r2SCAN meta-GGA gives a neutral Ca monovacancy (V(Ca)) (site 1 of 3) in Ca5CoO6 (C2/m) (36-atom supercell, elemental reference states) a formation enthalpy of 5.6 eV.
r2SCAN meta-GGA predicts that a neutral Al-on-Si antisite defect (Al(Si)) in La3AuAl3Si2 (P31m) (27-atom supercell, elemental reference states) has a formation enthalpy of 0.5 eV.
PET-OMat-S (machine-learned potential) predicts that a neutral Cl monovacancy (V(Cl)) in TcF2Cl2 (Cmmm) (30-atom supercell, elemental reference states) (remark: doubtful: it includes the strain energy of another functional's geometry) has a formation enthalpy of 2.9 eV.
r2SCAN meta-GGA predicts that a neutral Fe monovacancy (V(Fe)) (site 1 of 2) in NaFe2BiO6 (R3) (40-atom supercell, elemental reference states) has a formation enthalpy of 5.5 eV.
TM predicts that the neutral Ga self-interstitial (Ga(i)) in ordered Ga0.75Al0.25P0.25As0.75 (Pc) (32-atom supercell, elemental reference states) (remark: doubtful: it includes the strain energy of another functional's geometry) has a formation enthalpy of 2.2 eV.
optB88-vdW predicts that a neutral Sn vacancy in La3RhPt2Sn3 (P31m) (27-atom cell, from the pure elements) (remark: doubtful: it includes the strain energy of another functional's geometry) has a formation enthalpy of 1.9 eV.
PET-OMAD-S (machine-learned potential) gives a neutral C monovacancy (V(C)) (site 1 of 2) in Ti5C3P2 (R-3m) (40-atom supercell, elemental reference states) a formation enthalpy of 2.6 eV.
HSE06 hybrid DFT predicts that a neutral Ir monovacancy (V(Ir)) (next to 6 Fe and 6 Ir) in FeIr2 (P2_1/m) (Ir-rich case, periodic cell with 24 atoms) (remark: doubtful: it includes the strain energy of another functional's geometry) has a formation enthalpy of 1.9 eV.